K2CdZnAs2 in Ibam, no. 72 / r²SCAN+rVV10 / electron effective mass for density of states calculations: 0.41 m0 / NC (300 K): 6.5e+18 per cm³ / CB1–CB2 separation: 0.16 eV / hole effective mass mp*: 0.59 m0 / hole DOS effective mass: 1.6 m0 / valence band effective density of states Nv at room temperature: 5e+19 per cm³
wurtzite-derived magnesium germanium nitride / r²SCAN / electron effective mass for density of states calculations: 0.26 m0 / NC (300 K): 3.4e+18 per cm³ / CB1–CB2 separation: 2.28 eV / hole effective mass mp*: 1.1 m0 / hole DOS effective mass: 1.6 m0 / valence band effective density of states Nv at room temperature: 5.3e+19 per cm³
Rb2Cd2Be3F12 in P213, no. 198 / r²SCAN / electron effective mass for density of states calculations: 0.65 m0 / NC (300 K): 1.3e+19 per cm³ / CB1–CB2 separation: 0.91 eV / hole effective mass mp*: 20 m0 / hole DOS effective mass: 19 m0 / valence band effective density of states Nv at room temperature: 2.1e+21 per cm³
RbK5Bi2 in P3m1 / r²SCAN+rVV10 / electron effective mass for density of states calculations: 0.11 m0 / NC (300 K): 9.5e+17 per cm³ / CB1–CB2 separation: 1.93 eV / hole effective mass mp*: 5.0 m0 / hole DOS effective mass: 12 m0 / valence band effective density of states Nv at room temperature: 1.1e+21 per cm³